DFT results

* pristine Ru(0001), reaction [S]* + HfCp(NMe2)3 → NMe2* + [S]Hf(C5H5)(NMe2)2* (HfCp(NMe2)3 = (cyclopentadienyl)tris(dimethylamido)hafnium) at a full inhibitor layer of benzenethiol (bound by PhSH → C6H5* + S* + ½ H2; 1.9 per nm²), 1.57 nm² cell: rev-vdW-DF2//r2SCAN+rVV10 (remark: not checked against measurements; from a constrained structure, not a true saddle) transition-state level, with the zero of energy at the separated reactants 1.18 eV, surface reaction barrier starting from the adsorbed state 1.98 eV
* fluorinated bixbyite In2O3(111), with 10.1 F per nm²: r2SCAN+rVV10 (remark: one of several forms of this termination; this level lies at the slab's back; a thin slab's edges, which may be those of its other face) valence band maximum relative to vacuum -7.66 eV
* ZnO (P63mc) with Se on 1.39% of the O sites (5.9×10²⁰ cm⁻³), periodic array of neutral dopants, at the undoped r2SCAN lattice, no spin-orbit coupling: TASK on r2SCAN geometries (remark: not checked against measurements) energy of the lowest VBM-derived level in the doped crystal relative to the undoped VBM -0.099 eV, spectral weight (SW) of the lowest of the levels split from the top of the valence band 22 %, ΔE on doping of the 2nd-lowest split VBM level 0.087 eV, spectral weight of the second-lowest VBM-derived level 69 %
* gaseous ClF2, name: chlorine difluoride: ωB97M-V//ωB97X-D3(BJ) Cl 3p character of the orbital vacated on vertical ionization 61 %, F 2p character of the orbital vacated on vertical ionization 38 %, r_rms (ionized orbital, vertical ionization) 1.4 Å
* c-Si, pair made of hydrogen in an interstitial position and carbon in an interstitial position (H_{i}–C_{i}), charge 0, spin 1/2, about C1 symmetry, nucleus: Si with 1 C at 1.84 Å and 2 Si at 2.28 Å, with the most spin: HSE06 (remark: the isotropic part lacks core polarization) ²⁹Si a_iso -166 MHz, ²⁹Si dipolar hyperfine coupling T (A∥ = a_iso + 2T) -48.1 MHz
* cleavage of the NF2–Br bond in gas-phase NF2Br: B2GP-PLYP-D3(BJ)//ωB97X-D3(BJ) (remark: not checked against measurements) BDE(0 K) 0.88 eV
* anatase-type TiO2 with Sn occupying 6 of the Ti sites in 8 formula units, one quasi-random cell, stress-free, space group C2/m: r2SCAN+rVV10 (remark: not checked against measurements) theoretical band gap 3.1 eV
* a free-standing (11-20) film of 4 cation layers cut from hexagonal (P-3m1) La2O3, indexed on a 3.9 × 3.9 × 6.1 Å cell, bare: r2SCAN on r2SCAN+rVV10 geometries (remark: not checked against measurements) surface energy γ (mean of both faces) 1.1 J m⁻², energy relative to the bulk hexagonal (P-3m1) phase 714.0 meV per cation, absolute electrostatic potential energy difference between the vacuum regions on either side of the slab 0.00 eV
* bare Cu(111), Hf(NO3)4 adsorbed, 0.88 nm² cell: rev-vdW-DF2//r2SCAN+rVV10 (remark: this method missed its lab check on desorption; the adsorbed molecule has a nearly broken bond) adsorption energy of the intact molecule, negative when bound -0.70 eV
* gas-phase EI fragmentation BCl3(OH2) + e⁻ → [BCl2(OH2)]⁺ + Cl + 2e⁻: PBE0-D3(BJ)//ωB97X-D3(BJ) (remark: not checked against measurements) thermochemical threshold at 0 K 10.62 eV
* atomic H adsorbed on bare β-Si3N4(0001), coverage 0.67 per nm²: r2SCAN+rVV10 (remark: not checked against measurements; the surface is metastable, as it has a lower form) adsorption energy, negative when adsorption is favourable -3.40 eV, adsorption energy relative to ½ H2 -1.06 eV
* amorphous InGaZnO4 generated with a cooling rate of 3 K/ps, O atom (bonded to 3 In and 1 Ga at 1.87 to 2.40 Å), defect-free, quenched sample 1: r2SCAN with semicore states (remark: such values missed their lab check; a learned potential made the glass; the sign means little, as η is near 1) ¹⁷O quadrupolar coupling constant C_Q 2.10 MHz
* amorphous In-Ga-Zn oxide (In:Ga:Zn = 4:1:1), O atom (bonded to 2 In and 2 Zn; to 2 In and 1 Zn without the defect; 3.14 Å from the defect) at interstitial H (charge -1; as a hydroxyl; nearest metals In at 2.6 Å, In at 2.6 Å, Zn at 2.7 Å, In at 2.8 Å and In at 2.8 Å): r²SCAN (remark: not checked against measurements; a learned potential made the glass; metals trap two of the electrons, and in HSE06 such forms are almost never as stable as charge +1; without the cell's charged background, about 0.2 eV higher per unit of positive charge; with the core hole its sign may differ) initial-state oxygen 1s core-electron binding energy minus its mean value in the film without defects 0.04 eV, initial-state O 1s core-level binding energy shift relative to the same atom in the defect-free structure 0.37 eV
* the reaction Al(CH3)BrCl* → Al(CH3)Cl* + Br* on Al/Sc-terminated Al3Sc(111): optB88-vdW//rev-vdW-DF2 (remark: the same calculation in rev-vdW-DF2 missed its lab check) reaction barrier measured from the adsorbed reactant 0.07 eV, saddle-point energy with respect to the gaseous reactant -1.82 eV
* rupture of the Si–N linkage upon NH2O⁻ attack on Si(NH2)2F–NHSiH3 (a molecular model of silicon nitride) in aqueous media, 3 further explicit waters, etchant at 1 mol/L, an alternative to the lowest path found, associative path: r2SCAN-D4/SMD//B3LYP-D4 (remark: this method missed its lab check; ωB97M-V's Si-N barriers are far below those from measured etch rates) largest free energy barrier at 25 °C measured from the reactants or any preceding minimum 73.3 kJ mol⁻¹
* an O vacancy with added S near the interface of amorphous Al2O3 on amorphous InGaZn4O7, 0.2 Å into the amorphous Al2O3 from interface 1: HSE06 (remark: one site in one model; a metastable level; the glass itself may hold the carrier; this method missed its lab check) Fermi level above the amorphous InGaZn4O7 VBM at which charge states +2 and +1 have equal formation energy 2.09 eV, Fermi level above the amorphous InGaZn4O7 VBM at which charge states +1 and 0 have equal formation energy 0.74 eV